Calculated properties

Crystal & Method & Remark & Result \\
\hline
one Re atom on free-standing pristine monolayer InSe & rev-vdW-DF2 on r2SCAN+rVV10 geometries & not checked against measurements; may not be converged; a trap on the path costs more to leave & out-of-plane migration barrier through the layer from the landing site 0.17 eV \\
one Nb atom on unsupported monolayer h-BN with a four-atom pore (one B and its three neighbours missing) & r2SCAN+rVV10 & not checked against measurements; the atom falls into the opening, which then holds it; leaving the opening costs more & out-of-plane migration barrier through the layer from the landing site 0.00 eV \\
lone gold atom on a free-standing one-layer 1H-WSe2 membrane with one missing Se atom in the top face & HSE06+rVV10 on r2SCAN+rVV10 geometries & not checked against measurements & through-sheet diffusion barrier from above, starting at the landing site 5.89 eV; ΔE‡ for upward passage through the sheet, relative to the landing site on the lower face 3.54 eV \\
single Ti atom on freestanding monolayer 1H-MoSe2 with one Mo and three adjacent Se atoms removed from the upper face & rev-vdW-DF2 on r2SCAN+rVV10 geometries & not checked against measurements; assumes that the spin changes freely; leaving the opening costs more & through-sheet diffusion barrier from above, starting at the landing site 1.01 eV; ΔE‡ for upward passage through the sheet, relative to the landing site on the lower face 1.00 eV \\
one Mo atom on free-standing graphene with a single C vacancy & HSE06+rVV10 on r2SCAN+rVV10 geometries & not checked against measurements; leaving the opening costs more & out-of-plane migration barrier through the layer from the landing site 4.55 eV \\
one Fe adatom on free-standing monolayer 1H-MoS2 with a 21.8° pentagon-heptagon tilt boundary containing S-S bonds & RPBE on r2SCAN+rVV10 geometries & not checked against measurements; a trap on the path costs more to leave; leaving the opening costs more & out-of-plane migration barrier through the layer from the landing site 0.01 eV \\
single Zn atom on freestanding monolayer h-BN with one B vacancy & RPBE on r2SCAN+rVV10 geometries & not checked against measurements; leaving the opening costs more & out-of-plane migration barrier through the layer from the landing site 0.82 eV \\
single cobalt atom on free-standing graphene with a C monovacancy under a 4% biaxial tensile strain & RPBE on r2SCAN+rVV10 geometries & not checked against measurements; leaving the opening costs more & out-of-plane migration barrier through the layer from the landing site 1.57 eV \\
single Sb atom on freestanding 1T-SnS2 monolayer with one S vacancy in the top S layer & RPBE on r2SCAN+rVV10 geometries & not checked against measurements & through-sheet diffusion barrier from above, starting at the landing site 2.05 eV; ΔE‡ for upward passage through the sheet, relative to the landing site on the lower face 1.77 eV \\
one Mn atom on free-standing graphene with a single C vacancy, at 2% biaxial tension & HSE06+rVV10 on r2SCAN+rVV10 geometries & not checked against measurements & out-of-plane migration barrier through the layer from the landing site 2.12 eV \\
one Au atom on unsupported monolayer h-BN with a four-atom pore (one N and its three neighbours missing) & r2SCAN+rVV10 & not checked against measurements; the atom falls into the opening, which then holds it; a hop in from further out wasn't calculated; leaving the opening costs more & out-of-plane migration barrier through the layer from the landing site 0.00 eV \\
single In adatom on suspended single-layer 1H-MoS2 containing one S vacancy in its upper face, at 4% biaxial tension & HSE06+rVV10 on r2SCAN+rVV10 geometries & not checked against measurements; assumes that the spin changes freely & through-sheet diffusion barrier from above, starting at the landing site 4.12 eV; ΔE‡ for upward passage through the sheet, relative to the landing site on the lower face 3.74 eV \\
lone potassium adatom on suspended monolayer 1H-MoS2 with a molybdenum monovacancy & r2SCAN+rVV10 & not checked against measurements & out-of-plane migration barrier through the layer from the landing site 2.76 eV \\
one Sn atom on free-standing monolayer 1T-ZrS2 with two S vacancies, one in each face and as close as they can be & RPBE on r2SCAN+rVV10 geometries & not checked against measurements; may not be converged; the empty opening is metastable; assumes that the spin changes freely & out-of-plane migration barrier through the layer from the landing site 0.96 eV \\
single Sn atom on free-standing ML 1H-TaS2 with one empty S column & RPBE on rev-vdW-DF2 geometries & not checked against measurements & out-of-plane migration barrier through the layer from the landing site 2.49 eV \\
lone lithium adatom on suspended monolayer 1H-WSe2 with a tungsten monovacancy & r2SCAN+rVV10 & not checked against measurements; a trap on the path costs more to leave; from below, a trap on the path costs more to leave; leaving the opening costs more & through-sheet diffusion barrier from above, starting at the landing site 0.02 eV; ΔE‡ for upward passage through the sheet, relative to the landing site on the lower face 0.02 eV \\
Ti on free-standing graphene with an N_4 divacancy (N substituting rim carbons) & rev-vdW-DF2 on r2SCAN+rVV10 geometries & not checked against measurements; leaving the opening costs more & out-of-plane migration barrier through the layer from the landing site 0.45 eV \\
lone copper adatom on suspended monolayer 1H-WSe2 with a tungsten monovacancy & RPBE on r2SCAN+rVV10 geometries & not checked against measurements; assumes that the spin changes freely; leaving the opening costs more & through-sheet diffusion barrier from above, starting at the landing site 0.14 eV; ΔE‡ for upward passage through the sheet, relative to the landing site on the lower face 0.14 eV \\
single Ir adatom on free-standing graphene containing a reconstructed V2(555-777) divacancy & RPBE on r2SCAN+rVV10 geometries & not checked against measurements & out-of-plane migration barrier through the layer from the landing site 2.07 eV \\
one Nb atom on a perfect, vacancy-free 1H-MoTe2 ML sheet (freestanding) & HSE06+rVV10 on r2SCAN+rVV10 geometries & not checked against measurements; the top is a crossing of two electronic states; a trap on the path costs more to leave; assumes that the spin changes freely & out-of-plane migration barrier through the layer from the landing site 0.72 eV \\
Cu single atom on free-standing 1L 1H-MoS2 with an opposite-face S divacancy at minimum separation, at 6% biaxial tensile strain & RPBE on r2SCAN+rVV10 geometries & not checked against measurements; leaving the opening costs more & out-of-plane migration barrier through the layer from the landing site 0.42 eV \\
Li on free-standing graphene with a quadruple vacancy formed by removing one C and its three nearest neighbours & HSE06+rVV10 on r2SCAN+rVV10 geometries & not checked against measurements; leaving the opening costs more & out-of-plane migration barrier through the layer from the landing site 0.10 eV \\
one Fe atom on free-standing monolayer 1T-PtS2 with one S vacancy in the upper face & RPBE on r2SCAN+rVV10 geometries & not checked against measurements; assumes that the spin changes freely & through-sheet diffusion barrier from above, starting at the landing site 1.82 eV; ΔE‡ for upward passage through the sheet, relative to the landing site on the lower face 1.31 eV \\
one V atom on a perfect, vacancy-free 1H-NbS2 ML sheet (freestanding) & rev-vdW-DF2 & not checked against measurements & out-of-plane migration barrier through the layer from the landing site 2.62 eV \\